monoclinic Ge2SnCl4F4 [C2/m] by vdW-DF-cx (remark: doubtful) → mean electron mass 0.91 electron masses
InAlPSb [Cc] by PBEsol → mean electron mass 0.08 electron masses
monoclinic Mg2V2O7 (magnesium vanadium oxide) [C2/m] by PBEsol (remark: doubtful) → mean electron mass 2.25 electron masses
triclinic ordered CdAs0.75P1.25 [P1] by PBEsol → mean electron mass 0.53 electron masses